DFT results

At the PBEsol level, CoCu₃ in Pm3̄m, #221 shows a theoretical band gap of 0.00 eV.

At the PBEsol level, a (110) film of FeCo (about 8 Å thick, with Ni for the outermost Co) shows a work function Φ of 4.84 eV.

At the PW91 level, a sheet of VS2 in P-3m1 (2 layers) shows an average DOS within approximately ±0.2 eV of the Fermi level of 0.700 states/eV per atom.

According to HSE03, Sc₃GaO₆ in R3, #146 (remark: doubtful: it includes the strain energy of another functional's geometry) has an E_mix (ref. Sc₂O₃ and Ga₂O₃, both R3̄c) of 23.44 meV/atom.

At the PBE level, neutral V_{B} in NaPt₃B in P6/mmm, #191 (30-site supercell) shows an average DOS within approximately ±0.4 eV of the Fermi level of 0.357 states/eV per atom.

According to vdW-DF, MnZnCl₄ in C2/m, #12 (remark: doubtful) has an electron effective mass of 2.47 mₑ.

At the PBEsol level, the VPtSi(110) surface in F4̄3m, #216 (film thickness 4.1 Å) shows a net magnetic moment μ of 0.34 μB/atom.

According to LDA, the GaB₂N₂As(010) surface in Cm, #8 (film thickness 9.1 Å) (remark: doubtful: the cells may differ in a second way, such as a distortion that only some of them made, so their differences needn't come from the stated change) has a surface energy γ of -0.07 J/m^2.